Calculated properties

r2SCAN run on Ba₆IrPt₂ (R-3) finished: a-axis lattice constant = 7.861 angstrom, c-axis length = 22.42 angstrom